According to DFT (LDA), a sheet of TiSnS2Se2 (+1% biaxial strain in its plane) has a mean distance to the closest neighbouring atom of 2.486 Å, a thickness between the outermost atoms of 3.133 Å, a min. Se–1NN distance of 2.547 Å and a distance from selenium to the furthest atom in its first coordination sphere of 2.718 Å. According to DFT-PBE, monoclinic HfZrO4 (hafnium zirconium oxide) [Pc] (lattice parameters set to HfTiO4 values) has a mean distance to the closest neighbouring atom of 2.057 Å and an avg. NN distance at the Zr site (6 neighbors) of 2.133 Å. At the DFT-PBEsol level, monoclinic intermetallic Ru2FeNi [C2/m] (+2.4% biaxial strain in (001), no Poisson relaxation) shows a mean distance to the closest neighbouring atom of 2.588 Å, a min. Fe–1NN distance of 2.591 Å and a distance from iron to the furthest atom in its first coordination sphere of 2.654 Å. According to DFT-PBE, hexagonal Ge3Si3Y10 [P-62m] (-2.25% [0001] uniaxial strain, lateral dimensions fixed) has a mean distance to the closest neighbouring atom of 2.945 Å, a min. Ge–1NN distance of 2.915 Å and a distance from germanium to the furthest atom in its first coordination sphere of 3.617 Å. At the DFT-PBE level, hexagonal Cr2MoN3 (chromium molybdenum nitride) [P-62c] shows a mean distance to the closest neighbouring atom of 2.078 Å, a unit-cell parameter a of 4.808 Å and a c-axis length of 5.367 Å. According to DFT-PBE, Li2TaNbO6 [R-3] (+1.5% uniaxial strain along [0001], other dimensions held) has a mean distance to the closest neighbouring atom of 2.006 Å, a min. Li–1NN distance of 2.026 Å and a distance from lithium to the furthest atom in its first coordination sphere of 2.026 Å. At the DFT-PBE level, hexagonal In [P6/mmm] (remark: doubtful) shows a mean distance to the closest neighbouring atom of 3.163 Å, a unit-cell parameter a of 5.554 Å and an average In-site bond length (first coordination sphere) of 3.445 Å. According to DFT (LDA), Fe3CoMnNi [P4mm] (+2.4% shear strain between [001] and [110]) has a mean distance to the closest neighbouring atom of 2.376 Å, a min. Ni–1NN distance of 2.398 Å and a distance from nickel to the furthest atom in its first coordination sphere of 2.486 Å. At the DFT (r2SCAN) level, K2PtSi2 [P-3m1] (on the lattice of Rb2PtSi2) shows a mean distance to the closest neighbouring atom of 2.703 Å and an avg. NN distance at the K site (6 neighbors) of 3.635 Å. At the DFT-PBE level, trigonal intermetallic AuAgSn2 [P3m1] (lattice parameters set to AuCuSn2 values) shows a mean distance to the closest neighbouring atom of 2.737 Å and an avg. NN distance at the Ag site (8 neighbors) of 2.788 Å. According to DFT-PBE, tetragonal intermetallic Fe2PtNi9 [P4/mmm] (+2% [100] uniaxial strain, lateral dimensions fixed) has a mean distance to the closest neighbouring atom of 2.502 Å, a min. Pt–1NN distance of 2.561 Å and a distance from platinum to the furthest atom in its first coordination sphere of 2.621 Å. According to DFT-PBEsol, monoclinic RuCoSi2 (ruthenium cobalt silicide) [P21] (-3% biaxial strain in (001), no Poisson relaxation) has a mean distance to the closest neighbouring atom of 2.292 Å, a min. Co–1NN distance of 2.282 Å and a distance from cobalt to the furthest atom in its first coordination sphere of 2.799 Å. At the DFT-PBEsol level, cubic BiCaKO6Zr [F-43m] (lattice parameters set to KCaZrNbO6 values) shows a mean distance to the closest neighbouring atom of 2.186 Å and an avg. NN distance at the Bi site (6 neighbors) of 2.029 Å. According to DFT-PBEsol, orthorhombic CaCuOSe [Pmmm] (lattice parameters set to CaCuOS values) has a mean distance to the closest neighbouring atom of 2.228 Å and an avg. NN distance at the Se site (2 neighbors) of 2.198 Å. At the DFT-PBE level, rhombohedral CFK3O3 [R-3c] (+2% biaxial strain in (10-10), no Poisson relaxation) shows a mean distance to the closest neighbouring atom of 1.989 Å, a min. C–1NN distance of 1.305 Å and a distance from carbon to the furthest atom in its first coordination sphere of 1.305 Å. According to DFT-PBEsol, tetragonal BaCaW2S6 (barium calcium tungsten sulfide) [P4/mmm] (lattice parameters set to SrCaW2S6 values) has a mean distance to the closest neighbouring atom of 2.518 Å and an avg. NN distance at the Ba site (12 neighbors) of 3.381 Å. According to DFT (r2SCAN), monoclinic intermetallic Ag3Cu3Sn2 [Pm] (+2.4% biaxial strain in (001), no Poisson relaxation) has a mean distance to the closest neighbouring atom of 2.721 Å, a min. Cu–1NN distance of 2.602 Å and a distance from copper to the furthest atom in its first coordination sphere of 3.464 Å. At the DFT-PBE level, an ultrathin sheet of WTaTe4 (tungsten tantalum telluride) shows a mean distance to the closest neighbouring atom of 2.785 Å, a thickness between the outermost atoms of 4.299 Å, a unit-cell parameter a of 3.365 Å, a b-axis lattice constant of 6.535 Å and an avg. NN distance at the Ta site (8 neighbors) of 2.861 Å. According to DFT-PBE, an ultrathin sheet of BN (uniaxial ε = -1.2% along the shortest lattice translation) has a mean distance to the closest neighbouring atom of 1.440 Å, a thickness between the outermost atoms of 0.000 Å, a min. B–1NN distance of 1.440 Å, a distance from boron to the furthest atom in its first coordination sphere of 1.449 Å and a resulting in-plane strain in the transverse direction of 0.272 %. According to DFT-PBEsol, InB2N2As [Cm] (on the lattice of InB2N2P) has a mean distance to the closest neighbouring atom of 1.576 Å and an avg. NN distance at the As site (2 neighbors) of 1.945 Å. According to DFT-PBEsol, an ultrathin sheet of S3SeV2 (lattice parameters set to Mo2S3Se values) has a mean distance to the closest neighbouring atom of 2.358 Å, a thickness between the outermost atoms of 3.136 Å and an avg. NN distance at the V site (6 neighbors) of 2.374 Å. At the DFT-PBEsol level, monoclinic GeN8Si5 [Pm] (-3.6% biaxial strain in (100), no Poisson relaxation) shows a mean distance to the closest neighbouring atom of 1.703 Å, a min. Ge–1NN distance of 1.754 Å and a distance from germanium to the furthest atom in its first coordination sphere of 1.802 Å. At the DFT-PBEsol level, an ultrathin sheet of NbS2Se2W (ε_biax = +1.5% in plane) shows a mean distance to the closest neighbouring atom of 2.471 Å, a thickness between the outermost atoms of 3.330 Å, a min. Se–1NN distance of 2.547 Å and a distance from selenium to the furthest atom in its first coordination sphere of 2.574 Å. At the DFT-PBE level, cubic NaLaZr2O6 (sodium lanthanum zirconium oxide) [Fm-3m] (remark: doubtful) shows a mean distance to the closest neighbouring atom of 2.241 Å and a unit-cell parameter a of 8.278 Å.